DFT results

According to SCAN, SrIn2As2 [P63/mmc] has a stiffness matrix element C33 of 98.7 GPa, a stiffness matrix element C44 of 29.8 GPa and a stiffness matrix element C66 of 33.2 GPa.